DFT results

With r2SCAN, we obtain for Zn2Au8Si in Immm, orthorhombic an average Au Bader charge of -0.32 e, an average Zn Bader charge of 0.71 e and an average Si Bader charge of 1.11 e.